near-interface arsenic dangling bond (backed by two gallium atoms and one aluminum atom) in a stack of Al2O3 on arsenic-terminated GaAs(001), 1.0 Å into the GaAs from interface 2, the lower As-terminated (001) face of GaAs against Al2O3, total charge 0, reaction: among the atoms of As• + HF, a step that breaks As-H and Al-F and forms As-H and Al-F / HISS + transition-state theory with a kT/h prefactor (remark: one path at one site in one model; a more direct path may be much lower; the dangling bond's spin starts on another atom; an end point may not be fully relaxed; more than one step, with one saddle converged; not checked against measurements) / order of magnitude, log10(k/s⁻¹), of the forward rate with zero-point vibrational energy correction at 125 °C -11.5 / order of magnitude, log10(k/s⁻¹), of the forward rate with zero-point vibrational energy correction at 400 °C -1.3 / log10 of the reverse-reaction rate per second with zero-point vibrational energy correction, 125 °C 3.3 / log10 of the reverse-reaction rate per second with zero-point vibrational energy correction, 400 °C 7.4
a regular Si-O bond near the interface of amorphous SiO2 on amorphous InGaZnO4 (model 2), 2.1 Å into the amorphous SiO2 from interface 1, total charge 0, reaction: Si-O + H2O → Si-OH + H-O / RPBE + transition-state theory with a kT/h prefactor (remark: one path at one site in one model; may include a change elsewhere in the stack; not checked against measurements) / order of magnitude, log10(k/s⁻¹), of the forward rate with zero-point vibrational energy correction at 125 °C -5.3 / order of magnitude, log10(k/s⁻¹), of the forward rate with zero-point vibrational energy correction at 400 °C 2.4 / log10 of the reverse-reaction rate per second with zero-point vibrational energy correction, 125 °C 0.2 / log10 of the reverse-reaction rate per second with zero-point vibrational energy correction, 400 °C 5.6
O vacancy adjacent to the Si(001)/SiO2 interface in model 2, 1.4 Å into the amorphous SiO2 from interface 1, total charge 0, reaction: Si-Si + H2O → Si-OH + H-Si / HISS + transition-state theory with a kT/h prefactor (remark: one path at one site in one model; the reactants have a lower arrangement; not checked against measurements) / order of magnitude, log10(k/s⁻¹), of the forward rate with zero-point vibrational energy correction at 125 °C -2.7 / order of magnitude, log10(k/s⁻¹), of the forward rate with zero-point vibrational energy correction at 400 °C 3.9
an O vacancy near the interface of GeO2 on Ge(001), 1.9 Å into the amorphous GeO2 from interface 1, total charge 0, reaction: Ge-Ge + H2 → Ge-H + H-Ge / HSE06 + transition-state theory with a kT/h prefactor (remark: one path at one site in one model; may include a change elsewhere in the stack; not checked against measurements) / order of magnitude, log10(k/s⁻¹), of the forward rate with zero-point vibrational energy correction at 125 °C -15.6 / order of magnitude, log10(k/s⁻¹), of the forward rate with zero-point vibrational energy correction at 400 °C -3.7 / log10 of the reverse-reaction rate per second with zero-point vibrational energy correction, 125 °C -9.4 / log10 of the reverse-reaction rate per second with zero-point vibrational energy correction, 400 °C -0.1
an O vacancy near the interface of HfO2/SiO2 on Si(110), 0.5 Å into the amorphous SiO2 from interface 1, the upper (110) face of Si against SiO2, total charge 0, reaction: Si-Si + H2 → Si-H + H-Si / r2SCAN + transition-state theory with a kT/h prefactor (remark: one path at one site in one model; not checked against measurements) / order of magnitude, log10(k/s⁻¹), of the forward rate with zero-point vibrational energy correction at 125 °C -1.3 / order of magnitude, log10(k/s⁻¹), of the forward rate with zero-point vibrational energy correction at 400 °C 4.7 / log10 of the reverse-reaction rate per second with zero-point vibrational energy correction, 125 °C -9.9 / log10 of the reverse-reaction rate per second with zero-point vibrational energy correction, 400 °C -0.4
a regular O atom near the interface of amorphous Al2O3 on amorphous InGaZnO4, 3.8 Å into the amorphous InGaZnO4 from interface 1, total charge +1, reaction: O-H → H on another O, sought towards the channel's middle / r2SCAN + transition-state theory with a kT/h prefactor (remark: one path at one site in one model; the reactants have a lower arrangement; not checked against measurements) / order of magnitude, log10(k/s⁻¹), of the forward rate with zero-point vibrational energy correction at 125 °C 8.4 / order of magnitude, log10(k/s⁻¹), of the forward rate with zero-point vibrational energy correction at 400 °C 10.5
an As dangling bond (backed by one Al, one Ga and one In) near the interface of Al2O3 on As-terminated In0.5Ga0.5As(001), 1.1 Å into the In0.5Ga0.5As from interface 1, the upper As-terminated (001) face of In0.5Ga0.5As against Al2O3, total charge 0, reaction: As• + H2 → As-H + H / r2SCAN+rVV10 + transition-state theory with a kT/h prefactor (remark: one path at one site in one model; the released atom ends up bonded, not free; not checked against measurements) / order of magnitude, log10(k/s⁻¹), of the forward rate with zero-point vibrational energy correction at 125 °C 6.1 / order of magnitude, log10(k/s⁻¹), of the forward rate with zero-point vibrational energy correction at 400 °C 9.1 / log10 of the reverse-reaction rate per second with zero-point vibrational energy correction, 125 °C 2.1 / log10 of the reverse-reaction rate per second with zero-point vibrational energy correction, 400 °C 6.7
V_O near the orthorhombic Hf0.5Zr0.5O2(100)/amorphous SiO2 interface, 1.8 Å into the amorphous SiO2 from interface 1, total charge 0, reaction: Si-Si + H2O → Si-OH + H-Si / HSE06 + transition-state theory with a kT/h prefactor (remark: one path at one site in one model; not checked against measurements) / order of magnitude, log10(k/s⁻¹), of the forward rate with zero-point vibrational energy correction at 125 °C -13.4 / order of magnitude, log10(k/s⁻¹), of the forward rate with zero-point vibrational energy correction at 400 °C -2.4 / log10 of the reverse-reaction rate per second with zero-point vibrational energy correction, 125 °C -9.9 / log10 of the reverse-reaction rate per second with zero-point vibrational energy correction, 400 °C -0.4
an O vacancy near the interface of amorphous HfO2 on amorphous InGaZnO4, 1.0 Å into the amorphous InGaZnO4 from interface 1, total charge +2, reaction: H in the O vacancy + H on a nearby anion → the vacancy + H2 / HISS + transition-state theory with a kT/h prefactor (remark: one path at one site in one model; not checked against measurements) / order of magnitude, log10(k/s⁻¹), of the forward rate with zero-point vibrational energy correction at 125 °C -14.8 / order of magnitude, log10(k/s⁻¹), of the forward rate with zero-point vibrational energy correction at 400 °C -3.3 / log10 of the reverse-reaction rate per second with zero-point vibrational energy correction, 125 °C 4.2 / log10 of the reverse-reaction rate per second with zero-point vibrational energy correction, 400 °C 8.0
C DB with three Si nearest neighbours near the interface of SiO2/4H-SiC, polar faces, 0.8 Å into the 4H-SiC from interface 2, the C face, (000-1), of 4H-SiC against SiO2, total charge 0, reaction: C-H + H2O → C-OH + H2 / RPBE + transition-state theory with a kT/h prefactor (remark: one path at one site in one model; the reactants have a lower arrangement; not checked against measurements) / order of magnitude, log10(k/s⁻¹), of the forward rate with zero-point vibrational energy correction at 125 °C -59.8 / order of magnitude, log10(k/s⁻¹), of the forward rate with zero-point vibrational energy correction at 400 °C -29.9
threefold-coordinated Si atom with one dangling bond and three Si neighbours, near the interface between HfO2 and Si(001), 0.7 Å into the Si from interface 2, the lower (001) face of Si against HfO2, total charge +1, reaction: Si-H + H in a bond of the channel → bare Si + H2 / HSE06 + transition-state theory with a kT/h prefactor (remark: one path at one site in one model; this method missed its lab check) / order of magnitude, log10(k/s⁻¹), of the forward rate with zero-point vibrational energy correction at 125 °C 2.3 / order of magnitude, log10(k/s⁻¹), of the forward rate with zero-point vibrational energy correction at 400 °C 6.9 / log10 of the reverse-reaction rate per second with zero-point vibrational energy correction, 125 °C 7.7 / log10 of the reverse-reaction rate per second with zero-point vibrational energy correction, 400 °C 10.1
Si dangling bond with two N and one O back bonds near the Si(001)/Si2N2O interface, 3.4 Å into the amorphous Si2N2O from interface 2, total charge 0, reaction: Si-H + H2O → Si-OH + H2 / RPBE + transition-state theory with a kT/h prefactor (remark: one path at one site in one model; not checked against measurements) / order of magnitude, log10(k/s⁻¹), of the forward rate with zero-point vibrational energy correction at 125 °C -7.4 / order of magnitude, log10(k/s⁻¹), of the forward rate with zero-point vibrational energy correction at 400 °C 1.1 / log10 of the reverse-reaction rate per second with zero-point vibrational energy correction, 125 °C -14.8 / log10 of the reverse-reaction rate per second with zero-point vibrational energy correction, 400 °C -3.2
a Si dangling bond (backed by two Si and one O) near the interface of Hf0.5Zr0.5O2/SiO2 on Si(001), 0.6 Å into the Si from interface 1, the upper (001) face of Si against SiO2, total charge 0, reaction: Si• + H2 → Si-H + H / LC-ωPBE + transition-state theory with a kT/h prefactor (remark: one path at one site in one model; the released atom ends up bonded, not free; the same calculation in HSE06 missed its lab check) / order of magnitude, log10(k/s⁻¹), of the forward rate with zero-point vibrational energy correction at 125 °C 0.4 / order of magnitude, log10(k/s⁻¹), of the forward rate with zero-point vibrational energy correction at 400 °C 5.7 / log10 of the reverse-reaction rate per second with zero-point vibrational energy correction, 125 °C 3.4 / log10 of the reverse-reaction rate per second with zero-point vibrational energy correction, 400 °C 7.5
a regular Si-Ge bond near the interface of SiO2 on Ge(001), 0.2 Å into the amorphous SiO2 from interface 2, total charge 0, reaction: Si-Ge + H2 → Si-H + H-Ge / HSE06 + transition-state theory with a kT/h prefactor (remark: one path at one site in one model; the reactants have a lower arrangement; not checked against measurements) / order of magnitude, log10(k/s⁻¹), of the forward rate with zero-point vibrational energy correction at 125 °C -14.3 / order of magnitude, log10(k/s⁻¹), of the forward rate with zero-point vibrational energy correction at 400 °C -3.0
regular Si-O bond near the interface of Si4O5N2 on Si(001), 0.7 Å into the Si from interface 1, total charge 0, reaction: Si-O + H2 → Si-H + H-O / HSE06 + transition-state theory with a kT/h prefactor (remark: one path at one site in one model; not checked against measurements) / order of magnitude, log10(k/s⁻¹), of the forward rate with zero-point vibrational energy correction at 125 °C -1.6 / order of magnitude, log10(k/s⁻¹), of the forward rate with zero-point vibrational energy correction at 400 °C 4.6 / log10 of the reverse-reaction rate per second with zero-point vibrational energy correction, 125 °C -2.9 / log10 of the reverse-reaction rate per second with zero-point vibrational energy correction, 400 °C 3.8
silicon dangling bond back-bonded to three nitrogen atoms near the interface of Si3N4 on polar GaN faces, 5.1 Å into the amorphous Si3N4 from interface 2, the N face, (000-1), of GaN against Si3N4, total charge 0, reaction: Si-H + HF → Si-F + H2 / HISS + transition-state theory with a kT/h prefactor (remark: one path at one site in one model; not checked against measurements) / order of magnitude, log10(k/s⁻¹), of the forward rate with zero-point vibrational energy correction at 125 °C -9.3 / order of magnitude, log10(k/s⁻¹), of the forward rate with zero-point vibrational energy correction at 400 °C 0.0 / log10 of the reverse-reaction rate per second with zero-point vibrational energy correction, 125 °C 3.3 / log10 of the reverse-reaction rate per second with zero-point vibrational energy correction, 400 °C 7.5
O-vacancy defect near the interface of an amorphous HfO2 film on amorphous InGaZn4O7, 5.5 Å into the amorphous HfO2 from interface 2, total charge +1, reaction: H in the O vacancy → the vacancy + H on a nearby anion / HSE06 + transition-state theory with a kT/h prefactor (remark: one path at one site in one model; may include a change elsewhere in the stack; not checked against measurements) / order of magnitude, log10(k/s⁻¹), of the forward rate with zero-point vibrational energy correction at 125 °C -20.1 / order of magnitude, log10(k/s⁻¹), of the forward rate with zero-point vibrational energy correction at 400 °C -6.4
regular zinc-oxygen bond near the interface of amorphous HfO2 on amorphous InGa3Zn2O8, 0.3 Å into the amorphous HfO2 from interface 1, total charge 0, reaction: Zn-O + H2O → Zn-OH + H-O / r2SCAN+rVV10 + transition-state theory with a kT/h prefactor (remark: one path at one site in one model; not checked against measurements) / order of magnitude, log10(k/s⁻¹), of the forward rate with zero-point vibrational energy correction at 125 °C -0.7 / order of magnitude, log10(k/s⁻¹), of the forward rate with zero-point vibrational energy correction at 400 °C 5.1 / log10 of the reverse-reaction rate per second with zero-point vibrational energy correction, 125 °C 3.3 / log10 of the reverse-reaction rate per second with zero-point vibrational energy correction, 400 °C 7.4
a regular Al-O bond near the interface of amorphous Al2O3 on amorphous InGa3Zn2O8, 0.8 Å into the amorphous Al2O3 from interface 2, total charge 0, reaction: Al-O + H2 → Al-H + H-O / r2SCAN+rVV10 + transition-state theory with a kT/h prefactor (remark: one path at one site in one model; not checked against measurements) / order of magnitude, log10(k/s⁻¹), of the forward rate with zero-point vibrational energy correction at 125 °C 9.8 / order of magnitude, log10(k/s⁻¹), of the forward rate with zero-point vibrational energy correction at 400 °C 11.3
non-defect O atom near the interface of a-In2O3 with an a-HfO2 overlayer, 3.0 Å into the amorphous HfO2 from interface 2, total charge +1, reaction: O-H → H on another O, sought towards the channel's middle / HISS + transition-state theory with a kT/h prefactor (remark: one path at one site in one model; not checked against measurements) / order of magnitude, log10(k/s⁻¹), of the forward rate with zero-point vibrational energy correction at 125 °C 7.3 / order of magnitude, log10(k/s⁻¹), of the forward rate with zero-point vibrational energy correction at 400 °C 9.8 / log10 of the reverse-reaction rate per second with zero-point vibrational energy correction, 125 °C 9.5 / log10 of the reverse-reaction rate per second with zero-point vibrational energy correction, 400 °C 11.1
regular Si-O bond near the interface of SiO2 on the polar faces of GaN, 1.3 Å into the amorphous SiO2 from interface 1, the Ga face, (0001), of GaN against SiO2, total charge 0, reaction: among the atoms of Si-O + H2, a step that breaks Ga-O and H-H and forms Ga-H and O-H / r2SCAN + transition-state theory with a kT/h prefactor (remark: one path at one site in one model; a more direct path may be much lower; not checked against measurements) / order of magnitude, log10(k/s⁻¹), of the forward rate with zero-point vibrational energy correction at 125 °C -21.1 / order of magnitude, log10(k/s⁻¹), of the forward rate with zero-point vibrational energy correction at 400 °C -7.0 / log10 of the reverse-reaction rate per second with zero-point vibrational energy correction, 125 °C -16.4 / log10 of the reverse-reaction rate per second with zero-point vibrational energy correction, 400 °C -4.2
three-Ga-backed N dangling-bond trap near the Al2O3-on-GaN(0001) interface, 1.1 Å into the GaN from interface 2, the N face, (000-1), of GaN against Al2O3, total charge 0, reaction: N-H + H′2 → N-H′ + HH′ / HSE06 + transition-state theory with a kT/h prefactor (remark: one path at one site in one model; not checked against measurements) / order of magnitude, log10(k/s⁻¹), of the forward rate with zero-point vibrational energy correction at 125 °C -9.8 / order of magnitude, log10(k/s⁻¹), of the forward rate with zero-point vibrational energy correction at 400 °C -0.3 / log10 of the reverse-reaction rate per second with zero-point vibrational energy correction, 125 °C -9.8 / log10 of the reverse-reaction rate per second with zero-point vibrational energy correction, 400 °C -0.3
Ga dangling bond back-bonded to three N atoms near the HfO2/GaN(0001) interface, 0.7 Å into the GaN from interface 1, the Ga face, (0001), of GaN against HfO2, total charge +1, reaction: Ga-H + H on an anion → bare Ga + H2 / HSE06 + transition-state theory with a kT/h prefactor (remark: one path at one site in one model; not checked against measurements) / order of magnitude, log10(k/s⁻¹), of the forward rate with zero-point vibrational energy correction at 125 °C 4.5 / order of magnitude, log10(k/s⁻¹), of the forward rate with zero-point vibrational energy correction at 400 °C 8.1 / log10 of the reverse-reaction rate per second with zero-point vibrational energy correction, 125 °C 8.3 / log10 of the reverse-reaction rate per second with zero-point vibrational energy correction, 400 °C 10.4
Si3≡C• dangling bond near the Al2O3/4H-SiC(0001) interface, 1.0 Å into the 4H-SiC from interface 2, the C face, (000-1), of 4H-SiC against Al2O3, total charge +1, reaction: among the atoms of C-H + H in a bond of the channel, a step that breaks C-Si, C-H and Si-H and forms C-H, C-Si and O-Al / r2SCAN + transition-state theory with a kT/h prefactor (remark: one path at one site in one model; a more direct path may be much lower; the same calculation in HSE06 missed its lab check) / order of magnitude, log10(k/s⁻¹), of the forward rate with zero-point vibrational energy correction at 125 °C 1.0 / order of magnitude, log10(k/s⁻¹), of the forward rate with zero-point vibrational energy correction at 400 °C 6.1 / log10 of the reverse-reaction rate per second with zero-point vibrational energy correction, 125 °C 6.9 / log10 of the reverse-reaction rate per second with zero-point vibrational energy correction, 400 °C 9.6